First-principles data

Task: estimate the rMS-RPBEl result for ordered ScSi0.5Ge0.5 (space group Pm).
Answer: density of states within about 0.4 eV of the Fermi level 0.493 states/eV per atom

Task: estimate the r2SCAN+rVV10 result for a niobium atom occupying a molybdenum lattice site (Nb(Mo)) (site 2 of 2) in TaMo2ReSe8 (space group Pmm2) (1 of 4 replaced).
Answer: density of states within about 0.4 eV of the Fermi level 0.314 states/eV per atom, spin polarisation near the Fermi level 9.77 %, net spin moment of the cell 0.357 μB and largest spin moment on one atom 0.190 μB

Q: What does HSE06 give for the neutral nitrogen vacancy (V(N)) in Zr5C3N2 (space group R-3m) (supercell of 40 atoms)?
A: The density of states within about 0.4 eV of the Fermi level is 0.177 states/eV per atom.

Q: What does r2SCAN+SOC give for NiAs-type SnCu?
A: The density of states within about 0.4 eV of the Fermi level is 0.302 states/eV per atom.

Task: estimate the r2SCAN+rVV10+SOC result for Cr3Ir (space group Pm-3n).
Answer: density of states within about 0.4 eV of the Fermi level 1.278 states/eV per atom

Q: What does GAM give for Pd substituting for Al in Pt3Al (space group I4/mcm) (12.5% Pd)?
A: The density of states within about 0.4 eV of the Fermi level is 0.842 states/eV per atom.

Q: What does r2SCAN+D3(BJ) give for a carbon atom occupying an oxygen lattice site (C(O)) (next to 2 Ag) in Ba2AgO3 (space group Immm) (1 of 15 replaced)?
A: The density of states within about 0.4 eV of the Fermi level is 0.247 states/eV per atom.

Q: What does rev-vdW-DF2 give for a bismuth atom occupying a tellurium lattice site (Bi(Te)) (next to 2 Ge, 3 In and 1 Sn) in In2SnGeTe4 (space group P2/m) (4.17% Bi doping)?
A: The density of states within about 0.4 eV of the Fermi level is 0.431 states/eV per atom.

Q: What does rVV10 give for neutral copper in an interstitial position (Cu(i)) in Hf3Ta2S5Se5 (space group P3m1) (supercell of 45 atoms)?
A: The density of states within about 0.4 eV of the Fermi level is 0.386 states/eV per atom.

Task: estimate the r2SCAN+rVV10 result for a manganese atom occupying a platinum lattice site (Mn(Pt)) (site 2 of 2) in CoPt3Ni4 (space group P4/mmm) (8.33% Mn doping).
Answer: density of states within about 0.4 eV of the Fermi level 0.916 states/eV per atom, spin polarisation near the Fermi level -60.51 % and largest spin moment on one atom 3.983 μB

Task: estimate the HSE06 result for Rh substituting for Ir in IrSn2 (space group Fm-3m) (1 in 8).
Answer: density of states within about 0.4 eV of the Fermi level 0.346 states/eV per atom

Task: estimate the PBEsol result for a sulfur atom occupying a selenium lattice site (S(Se)) in Cu2HgSnSe2Te2 (space group C2) (1 of 8 replaced).
Answer: density of states within about 0.4 eV of the Fermi level 0.157 states/eV per atom

Q: What does HSEsol give for Ti3Ag2Al (space group P4/mmm) (remark: doubtful: the cells may be in different spin or electronic states, so their differences needn't come from the stated change)?
A: The density of states within about 0.4 eV of the Fermi level is 0.548 states/eV per atom.

Q: What does HSE06 give for neutral antisite indium on the germanium sublattice (In(Ge)) (site 3 of 3) in Ba2InGa3Ge4 (space group P-4m2) (supercell of 30 atoms)?
A: The density of states within about 0.4 eV of the Fermi level is 0.246 states/eV per atom.

Q: What does OFR2 give for Hf5S3Se5Te2 (space group P3m1)?
A: The density of states within about 0.4 eV of the Fermi level is 0.220 states/eV per atom.

Task: estimate the rVV10 result for In3Te4 (space group R-3m).
Answer: density of states within about 0.4 eV of the Fermi level 0.313 states/eV per atom